Computed values

r2SCAN+rVV10 predicts that C<sub>18</sub>H<sub>54</sub>B<sub>2</sub>P<sub>2</sub>Si<sub>4</sub> in P-1, #2 has a mean Bader basin volume (Si) of 4.6 Å³, a mean Bader basin volume (B) of 4.0 Å³, a mean Bader basin volume (C) of 13.5 Å³, a mean Bader basin volume (P) of 10.3 Å³ and a mean Bader basin volume (H) of 7.4 Å³.